Calculated properties

Formula	Symmetry	Method	Static k value
ZnBa2O3	C2/c	r2SCAN0	17.4
InKTe2	I4/mcm	HSE06	10.6
Zn2HgSe3	Cc	r2SCANh	12.3
ordered Mg0.5Zn0.5O	Pmc21	HSE06	6.9
sodium zinc orthosilicate	Pc	r2SCANh	5.7
InLiSiO4 olivine	-	r2SCAN	9.2
orthorhombic yttrium tungstate	-	HSE06	6.1
defect chalcopyrite cadmium indium selenide	-	r2SCAN+rVV10	10.1